Computed values

Calculations on the reaction Ge-H* + Si2Cl6 → Ge-Si(SiCl3)Cl2* + HCl (ligand exchange on a hydrogen-ended surface; SiCl3 = trichlorosilyl) on Ge(111), with one H on each top Ge atom (1.25 nm² cell) with transition-state theory on r2SCAN+rVV10 (remark: not checked against measurements) yield a log10 of the surface reaction rate constant in s⁻¹, starting from the adsorbed state, at 300 °C of -4.8 and a log10 of the surface reaction rate constant in s⁻¹, starting from the adsorbed state, at 400 °C of -2.2.
With transition-state theory on r2SCAN+rVV10, we obtain for the reaction O-H* + O-Fe(C5H5)* → (O)2Fe* + CpH (later ligand exchange; following O-H* + FeCp2 → O-Fe(C5H5)* + CpH; the grafted Fe is bonded to one O and one OH of the surface) on amorphous SiO2 with 4.1 OH per nm² (1.45 nm² cell) (remark: this method missed its lab check on barriers; a spin crossing wasn't calculated; a structure isn't fully relaxed; may be largely strain; one patch of a glass that a learned potential made; the path was followed in a higher electronic state) a base-10 logarithm of the barrier-crossing rate constant in s⁻¹ at 100 °C of -7.7, a base-10 logarithm of the barrier-crossing rate constant in s⁻¹ at 200 °C of -3.5, a base-10 logarithm of the barrier-crossing rate constant in s⁻¹ at 300 °C of -0.8 and a base-10 logarithm of the barrier-crossing rate constant in s⁻¹ at 400 °C of 1.1.